## β-Ga₂O₃, oxygen-site bromine, charge +2, spin 1/2, on the O site with 3 Ga at a mean 1.91 Å, about C1 symmetry, nucleus: O with 3 Ga at 1.85 to 1.92 Å, 2.82 Å from the atom with the most spin
HSE06 results
remark: this charge is never the stable one
¹⁷O A-tensor eigenvalue of smallest magnitude: -1.24 MHz
¹⁷O A-tensor eigenvalue of intermediate magnitude: -1.48 MHz
¹⁷O principal hyperfine coupling constant (largest in magnitude): -16.7 MHz
core-polarization contribution to the ¹⁷O isotropic hyperfine coupling constant: 4.00 MHz

## monoclinic HfO₂, hafnium-site lutetium adjacent to an interstitial copper atom, charge -1, spin 1/2, about C1 symmetry, nucleus: O with 1 Cu at 1.96 Å, 2 Hf at 2.07 to 2.11 Å and 1 Lu at 2.22 Å, 1.96 Å from the atom with the most spin
HSE06 results
remark: this charge is never the stable one
¹⁷O A-tensor eigenvalue of smallest magnitude: -15.0 MHz
¹⁷O A-tensor eigenvalue of intermediate magnitude: -15.3 MHz
¹⁷O principal hyperfine coupling constant (largest in magnitude): -51.8 MHz
core-polarization contribution to the ¹⁷O isotropic hyperfine coupling constant: 9.86 MHz